Simulation summary

Q: What does PBEsol give for PdLaP (I41md) (remark: without LO-TO splitting)?
A: The highest phonon wavenumber at q = 0 (without LO–TO splitting) is 323 cm⁻¹.

Q: What does GFN1-xTB (tight binding) give for SnSi5C6 (Pmm2) (remark: without LO-TO splitting)?
A: The highest phonon wavenumber at q = 0 (without LO–TO splitting) is 873 cm⁻¹.

Task: estimate the PBEsol result for Ni2Au2AsP (P4mm) (remark: doubtful: the cell is unstable against strain in DFT).
Answer: elastic stiffness constant C11 171.7 GPa, elastic stiffness constant C12 121.5 GPa, elastic stiffness constant C13 133.8 GPa, elastic stiffness constant C33 255.7 GPa and elastic stiffness constant C44 -42.09 GPa

Task: estimate the MGGAC result for Al2BeTe3Se (P1) (uniaxial strain ∥ [100]: -1.5%).
Answer: calculated smallest direct gap 2.621 eV

Task: estimate the r2SCAN result for orthorhombic platinum silicide (Pnma) (uniaxial strain ∥ [001]: +1%).
Answer: D(E) averaged from about 0.2 eV below to about 0.2 eV above EF 0.234 states/eV per atom, E_strain 1.066 meV atom⁻¹ and uniaxial stress (tension positive) 2.075 GPa

Task: estimate the revTPSS result for Zr2Fe2Al (Immm) (+3% uniaxial strain along [100]).
Answer: D(E) averaged from about 0.2 eV below to about 0.2 eV above EF 0.722 states/eV per atom

Q: What does PET-OMat-S (machine-learned potential) give for Al6GaP7 (R3m)?
A: The atomic volume is 20.9 Å^3/atom.

Task: estimate the PBEsol result for WZrSi (Pnma) (remark: without LO-TO splitting).
Answer: highest phonon wavenumber at q = 0 (without LO–TO splitting) 405 cm⁻¹

Q: What does MACE-MPA-0 (machine-learned potential) give for CuNiSr2 (Amm2)?
A: The atomic volume is 27.6 Å^3/atom.

Task: estimate the HSE12s result for ordered Zn0.25Hg0.75Te (Amm2).
Answer: calculated VBM–CBM gap 0.48 eV

Task: estimate the HSE06 result for ZrCoNiSi2 (I-4m2) (-2% uniaxial strain along [001]).
Answer: D(E) averaged from about 0.2 eV below to about 0.2 eV above EF 0.242 states/eV per atom, spin polarization ratio near the Fermi energy 16.71 %, largest local magnetic moment (spin contribution) 1.502 μB, E_strain 3.743 meV atom⁻¹ and uniaxial stress (tension positive) -4.391 GPa

Task: estimate the r2SCAN result for Al4InAs4Sb (I-4m2).
Answer: static εr 11.4

Q: What does TASK give for Ca4TeSe3 (R-3m)?
A: The electron effective mass is 0.40 m₀.

Q: What does HISS give for AuAgBa2Sb2 (Pc) (uniaxial strain ∥ [100]: +1%, transverse dimensions constant)?
A: The calculated VBM–CBM gap is 0.52 eV.

Q: What does PBEsol give for Cu2MoMg (P4/mmm) (remark: doubtful)?
A: The resistivity ρ at 300 K is 12.2 μΩ cm.

Task: estimate the TM result for ordered AlP0.5Sb0.5 (P3m1) (uniaxial strain ∥ [11-20]: +3%, transverse dimensions constant).
Answer: E_strain 7.715 meV atom⁻¹ and uniaxial stress (tension positive) 3.318 GPa